{"compound": "titanium disilicide", "space_group": "Cmcm", "system": "zinc diffusion by exchange with a vacancy, replacing silicon, paired with a silicon vacancy, with a < c < b", "method": "RPBE on r2SCAN geometries", "remark": "not checked against measurements", "solute–vacancy binding enthalpy at 0 K (positive when the pair is bound) [eV]": -0.12}
{"compound": "copper dialuminide", "space_group": "I4/mcm", "system": "platinum diffusion by exchange with a vacancy, from substitutional Pt on the Al sublattice plus an Al vacancy, the most stable pair having Pt on an Cu site", "method": "RPBE on r2SCAN geometries", "remark": "not checked against measurements; the host rearranges differently round the pair and the lone vacancy", "solute–vacancy binding enthalpy at 0 K (positive when the pair is bound) [eV]": 0.41}